Computed values

AlMoTi3W [I4/mmm] was studied in optB88-vdW (remark: doubtful: it includes the strain energy of another functional's geometry), where its energy of mixing from Ti3Mo2Al and Ti3W2Al in the P4/mmm structure equals 1.626 meV/atom. Within DFT (PBEsol), Cd3Mg3S4Se2 [P4mm] is found to have an elastic Debye temperature of 358.2 K.